Simulation summary

NaBC7 in No. 25
functional: r2SCAN
equilibrium morphology flatness: 6.45
largest {hkl} Wulff area fraction: 67 %
weighted surface energy γ̄ (Wulff shape): 0.94 J m⁻²
ΔE_f (5 nm particle): 0.055 eV atom⁻¹